First-principles data

monoclinic ZrO$_{2}$, $\mathrm{Cl_{O}}$ defect, charge 0, spin 1/2, on the O site with 3 Zr at a mean 2.09 Å, about C1 symmetry, nucleus: Zr with 7 O at 2.06 to 2.28 Å, 3.12 Å from the atom with the most spin by DD-PBE0 on HSE06 geometries (remark: hardly checked against measurements for such a metal; the orbital term is left out, and may be large; the isotropic part lacks core polarization) -> ⁹¹Zr anisotropic hyperfine coupling constant b (A∥ = a + 2b) -6.67 MHz
ZrHfO$_{4}$ (Pc), $\mathrm{Ti_{Hf}}$ defect, polar orthorhombic phase, Hf and Zr in alternate (001) planes, charge +1, spin 1/2, about C1 symmetry, nucleus: Zr with 7 O at 2.03 to 2.29 Å, 2.29 Å from the atom with the most spin by HSE06 (remark: hardly checked against measurements for such a metal; a lower, rearranged state exists; the isotropic part lacks core polarization) -> ⁹¹Zr anisotropic hyperfine coupling constant b (A∥ = a + 2b) -0.65 MHz